{"compound": "alpha-Al2O3", "space_group": "R-3c", "system": "P on Al's site, in its lowest form at each charge", "method": "DD-r2SCAN", "remark": "not checked against measurements", "lowest principal value of the elastic dipole (positive if it expands the crystal) (charge 0) [eV]": 8.8, "middle principal value of the elastic dipole (positive if it expands the crystal) (charge 0) [eV]": 8.8, "highest principal value of the elastic dipole (positive if it expands the crystal) (charge 0) [eV]": 20.3}
{"compound": "underdense amorphous InGaZnO4 of density 5.53 g/cm³", "system": "Ga atom (bonded to 4 O; 2.65 Å from the defect) at interstitial H (charge +1; as a hydroxyl; nearest metals Zn at 2.5 Å, Ga at 2.5 Å, Zn at 2.5 Å, Ga at 2.7 Å and Zn at 3.0 Å)", "method": "LAK on r2SCAN geometries", "remark": "such values missed their lab check; a learned potential made the glass; the sign means little, as η is near 1", "quadrupole coupling C_Q of ⁷¹Ga [MHz]": 21.4}
{"compound": "hydrogen interstitial (H_i) in a-In-Ga-Zn-O with In:Ga:Zn = 3:1:1", "system": "in charge state +1, bonded as H–O(In)3 with O–In distances 2.18, 2.21, 2.44 Å, next O 1.65 Å from H", "method": "DFT-r2SCAN", "remark": "a learned potential made the glass; this method's wavenumbers just missed their lab check", "harmonic O-H stretch wavenumber [cm-1]": 3086, "O-H bond length [Å]": 0.994, "Bader charge of H [e]": 0.59}
{"compound": "single Mn atom on freestanding pristine monolayer HfS2 in the 1T phase", "system": "at the energy maximum along the penetration reaction coordinate", "method": "r2SCAN+rVV10", "deformation energy of the sheet [eV]": 3.27}
{"compound": "the gas-phase reaction CoCp(C2H4)(CO) → CoCp(C2H4) + CO", "method": "a collision-limit estimate on r2SCAN-D4//PBE0-D3(BJ)", "remark": "not checked against measurements", "log10 of an upper bound on the high-pressure rate constant in s⁻¹ (200 °C)": -0.5, "log10 of an upper bound on the high-pressure rate constant in s⁻¹ (300 °C)": 2.9, "log10 of an upper bound on the high-pressure rate constant in s⁻¹ (400 °C)": 5.2}
{"compound": "an O vacancy near the interface of amorphous HfO2 on amorphous In2O3", "system": "5.4 Å into the amorphous HfO2 from interface 1", "method": "DFT-HSE06", "remark": "one site in one model; shallow levels aren't counted; a nearby site is lower; a lower state of another sort isn't counted; a lower structure may be missing", "stable charge across the gap of amorphous In2O3 [e]": 2}
{"compound": "c-In2O3", "system": "complex formed by N on the O site and C on the O site (N_O–C_O), charge +3, C1 symmetry, atom: the defect's N, with 1 C and 3 In as neighbours", "method": "DFT-r2SCAN", "on-site force constant (stiffest axis, with all other atoms held) [eV/Å²]": 56.8, "on-site force constant (middle axis, with all other atoms held) [eV/Å²]": 22.2, "on-site force constant (softest axis, with all other atoms held) [eV/Å²]": 7.97}
{"compound": "bare tungsten(110)", "system": "MoOCl4 adsorbed on a full inhibitor layer of butanal (bound by butanal → C4H7O* + ½ H2; 4.0 per nm²), 1.48 nm² supercell", "method": "transition-state theory on r2SCAN+rVV10", "remark": "not checked against measurements; it binds more strongly between the inhibitors; rates may be too high at low temperature; the adsorbed precursor is ionized, so this holds only at about one per cell; with estimated vibrations", "Arrhenius activation energy of molecular desorption (400 °C) [eV]": 1.22, "log10 of the prefactor of molecular desorption in s⁻¹ (400 °C)": 16.6, "log10 of the rate constant of molecular desorption in s⁻¹ (250 °C)": 4.8, "log10 of the rate constant of molecular desorption in s⁻¹ (400 °C)": 7.5, "log10 of the rate constant of molecular desorption in s⁻¹ (550 °C)": 9.1}
{"compound": "Sn(NMe2)4 adsorbed on bare Co(0001)", "system": "coverage 0.68 per nm², reacted: split into SnC6H18N3 (on Co) and C2H6N (on Co), 1 Sn-N bond opened", "method": "rev-vdW-DF2", "remark": "the same calculation in r2SCAN+rVV10 missed its lab check; other products may be lower", "reactive adsorption energy from the gas (negative if exothermic) [eV]": -3.59}
{"compound": "OH-covered Cu2O(100) (5.6 bridging OH per nm²), a model for native Cu oxide", "system": "reaction Ru(chd)(CO)3 → Ru(chd)(CO)2* + CO (Ru(chd)(CO)3 = tricarbonyl(1,3-cyclohexadiene)ruthenium), 1.43 nm² supercell", "method": "r2SCAN+rVV10", "remark": "not checked against measurements", "reaction energy (from the separated reactants to the adsorbed products) [eV]": -0.16, "reaction energy (from the separated reactants to the separated products) [eV]": 0.73, "reaction energy (from the separated reactants to the separated products, with the surface annealed) [eV]": 0.52, "desorption energy of the gaseous product [eV]": 0.89}
{"compound": "Pca2₁ ZrO2 with 12.5% B on cation sites, compensated by vacancies on 3.12% of O sites", "system": "no applied stress, one quasirandom Zr28B4O62 supercell, lowest-energy route found for polarity inversion of 32 f.u., path unconstrained", "method": "HSE06 on r2SCAN+rVV10 geometries", "remark": "the polar phase is strongly distorted; the saddle is unconfirmed", "calculated band gap (at the transition state) [eV]": 5.29}
{"compound": "TiHN adsorbed on N/Ti-terminated TiN(100)", "method": "r2SCAN+rVV10//rev-vdW-DF2", "remark": "the same calculation in rev-vdW-DF2 missed its lab check", "formation energy (against Ti(s), NH3(g) and H2(g)) [eV]": 0.18}
{"compound": "monoclinic HfO2", "system": "complex formed by Ta on the Hf site and C on the O site (Ta_Hf–C_O), charge -2, at a 4-fold site of O, C1 symmetry, local vibrational mode: the only one", "method": "DFT-r2SCAN", "remark": "may lie within the host's longitudinal optical band", "share of the mode's kinetic energy (on the defect's C)": 0.78, "share of the mode's kinetic energy (on an O 2.68 Å from the defect's C)": 0.02}
{"compound": "SiHBr2 adsorbed on Si-terminated ZrSi2(021) (axes c < a < b)", "method": "optB88-vdW//rev-vdW-DF2", "remark": "the same calculation in rev-vdW-DF2 missed its lab check", "formation energy (against HBr(g), SiH4(g) and H2(g)) [eV]": -2.79}
{"compound": "otherwise clean Si(001)-2×1, strained by −1.5% in its plane", "system": "reaction Cl* + H* → HCl(g) (recombinative desorption) at the two atoms of one dimer (Si-Cl and Si-H), 2.29 nm² cell", "method": "r2SCAN+rVV10", "remark": "this method missed its lab check on barriers; no saddle was found", "activation barrier [eV]": 2.89}
{"compound": "electron-induced ion-pair dissociation of gaseous BH(CO) into CO⁺ and BH⁻", "method": "r2SCAN-D4//ωB97X-D3(BJ)", "remark": "not checked against measurements", "thermochemical threshold energy at 0 K [eV]": 16.15}
{"compound": "gaseous pivalic acid (tBuCOOH)", "system": "C atom (bonded to 2 O and C), single molecule in vacuum", "method": "HSE06 ΔSCF on r2SCAN+rVV10 geometries", "core-level C 1s binding energy (from the vacuum level, calibrated to one measured line) [eV]": 294.83, "core-level C 1s binding-energy shift (relative to C bonded to 4 H in gaseous CH4) [eV]": 3.99}
{"compound": "5-layer stack of WSe2 in AbA CaC AbA CaC AcA stacking", "system": "stacking sequence read from the bottom up, capital letters denote anions", "method": "DFT (LDA)", "remark": "not checked against measurements", "lattice constant (fixed at the lone layer's) [Å]": 3.252, "electrostatic potential step (vacuum above minus below) [mV]": 66.4, "out-of-plane 2D polarization (positive upward) [pC/m]": 0.588}
{"compound": "Al(111)-supported Ta3 cluster", "system": "lowest-energy structure found, unreacted with the surface", "method": "RPBE", "remark": "the same calculation in r2SCAN+rVV10 missed its lab check", "binding energy per atom against isolated adatoms (positive if bound) [eV]": 1.63, "energy per atom relative to the bulk metal [eV]": 1.82, "binding energy per atom against free atoms (positive if bound) [eV]": 5.65}
{"compound": "TiSi2", "space_group": "No. 70", "system": "Ni diffusion via vacancies, replacing silicon, with a silicon-site vacancy as its partner, axes labelled in order of increasing length a, b, c", "method": "DFT-r2SCAN", "Bader charge of Ni (in the lowest state) [e]": -0.55, "magnetic moment of Ni (in the lowest state) [μB]": 0.0, "relaxation volume (in the lowest state) [Å³]": -0.8, "shortest Ni-Si distance (in the lowest state) [Å]": 2.42, "shortest Ni-Ti distance (in the lowest state) [Å]": 2.52}
{"compound": "the reaction Ta(CH3)* → Ta* + CH3* on N-terminated ε-TaN(10-11)", "method": "optB88-vdW//rev-vdW-DF2", "remark": "the same calculation in rev-vdW-DF2 missed its lab check", "activation barrier from the adsorbed reactant [eV]": 0.99}
{"compound": "surface reaction CH2CHC(O)CHCHC_ads → CH2CHC(O)CHCC_ads + H_ads on single-crystal Rh(211)", "method": "harmonic transition-state theory on optB88-vdW//rev-vdW-DF2", "remark": "the same calculation in rev-vdW-DF2 missed its lab check on barriers", "log10 of the forward rate constant in s⁻¹ (200 °C)": 5.9, "log10 of the forward rate constant in s⁻¹ (300 °C)": 7.3, "log10 of the forward rate constant in s⁻¹ (400 °C)": 8.2, "log10 of the backward rate constant in s⁻¹ (300 °C, per site at unit coverages)": 7.6}
{"compound": "amorphous SiO2 (OH/Si = 1/6, modeled as Si36O75H6)", "system": "one CO molecule, at one supercell's bottleneck, with a closest C–O contact of 2.55 Å and its centre 2.35 Å from the nearest atom of the empty host", "method": "r2SCAN+rVV10", "remark": "the glass is a bond-switching model; one of the path's saddles is unconfirmed, so the barrier may be too low", "length of the hop over the barrier [Å]": 2.5, "largest net move of an atom of the glass in the hop over the barrier [Å]": 1.0, "barrier of that single hop from its shallower side (at coarser settings) [eV]": 0.17, "barrier of that single hop from its deeper side (at coarser settings) [eV]": 0.40}
{"compound": "Si dangling bond bonded to two C atoms and one N atom near the interface between nitrided SiO2 and 4H-SiC(11-20)", "system": "0.6 Å into the 4H-SiC from interface 1, total charge 0, reaction: Si• + H2O → Si-OH + H", "method": "DFT-r2SCAN", "remark": "one path at one site in one model; an end point may not be fully relaxed; more than one step, with one saddle converged; the path dips below its end; not checked against measurements", "reverse barrier [eV]": 0.87}